Q: What does DFT-PBEsol give for a (100) film of TiO2 (about 12 Å thick, with Se for the outermost O)?
A: The VBM depth below vacuum is 6.50 eV.

Task: estimate the MACE-MPA-0 (machine-learned potential) result for the (110) surface of β-Mg2P2O7 (C2/m) (10.0 Å film).
Answer: surface energy per unit area 0.46 J/m²

Task: estimate the DFT-r2SCAN result for the (001) surface of In2O3 (C2/c) (slab thickness = 5.3 Å).
Answer: VBM depth below vacuum 7.01 eV
When In2O3 (Ia-3) is measured, the ionisation energy is 8.15 eV.

Q: What does DFT-PBEsol give for Pb2HfZrO6 (R3m)?
A: The lattice parameter a is 5.849 Å and the c-axis lattice parameter is 14.54 Å.

Task: estimate the DFT-PBEsol result for the (11-20) surface of CuPt-ordered InGaP2 (slab thickness = 4.1 Å).
Answer: VBM depth below vacuum 5.51 eV

Q: What does DFT-PBEsol give for phosphorus at the sulfur position (next to 3 Cr and 1 Cu) in thiospinel CuCr4FeS8 (doped with 6.25% phosphorus) (remark: not the ground state)?
A: The density of states within about 0.4 eV of the Fermi energy is 0.561 states/eV per atom, the DOS spin polarization near EF is -1.42 %, the net spin magnetisation per cell is 27.28 μ_B and the largest local magnetic moment (spin contribution) is 2.783 μ_B.

Task: estimate the DFT-PBEsol result for scandium at the hafnium position in HfNbAlC (P-3m1) (1-in-8 replacement).
Answer: substitution energy 0.46 eV

Task: estimate the HSEsol result for the (110) surface of MgO (Fm-3m) (slab thickness = 18.0 Å).
Answer: VBM depth below vacuum 5.83 eV
In experiments on MgO (Fm-3m), the ionisation energy is 9.1 eV (UPS).